Computed values

Calculations on the etch step (*O)3Si(CH3) + O(g) → (*O)3Si(CH2•) + OH(g) (O• taking H) on OH-covered SiO2 (101) surface (α-cristobalite model) with 4.9 (Si-O)3Si-OH groups per nm² (surface unit cell of 1.63 nm²) with RPBE//r²SCAN+rVV10 (remark: r2SCAN+rVV10 missed its lab check on barriers; semilocal DFT tends to lower or remove radicals' barriers) yield an activation barrier (from the adsorbed state) of 0.07 eV and a transition-state energy (relative to the separated reactants) of -0.02 eV.